O₃SnZr (#99); PBEsol; theoretical band gap Eg: 1.26 eV
Al₃BN₄ (#215); PBE; formation energy from the elements: -1.13 eV/atom